Computed values

At the r²SCAN level, a neutral vacant nitrogen site (Va_{N}) in rhombohedral lanthanum tungsten nitride (at the N-rich extreme) shows a formation energy of 1.69 eV.
According to r²SCAN, AcRh₆GaGe₃ (I4mm) has a calculated band gap of 0.00 eV.
According to r²SCAN, NaMgPtSn (F4̄3m) has a formation energy of -0.48 eV per atom.
According to r²SCAN, TiN: the TiN(001) surface with 3 O added, structure 68148b has an energy from the start of -0.61 eV.
At the r²SCAN level, Ni₅Cu₂ (C2/m) (remark: the magnetic order is undecided) shows a magnetic moment of 0.00 μB per atom.
At the VASP (PBEsol) level, WS2, doped with 10^20.7 cm⁻³ Ta, grown at 600 °C with anion share 0.7 and 10^−3.5 bar of hydrogen, annealed at 425 °C (remark: hydrogen from H2 or its compound with the anion, whichever gives it the lower chemical potential) shows a log10 of the holes per cm³ of 20.70 and a supersaturation of 0.0163 eV.
According to HSE, LuN (Fm-3m) has a calculated band gap of 0.85 eV. Measurements on it find a band gap of 1.55 eV (rock-salt).
According to r2SCAN+rVV10, Ta7Mo2Hg (P4/nmm) has a volume of 17.6 Å³ per atom.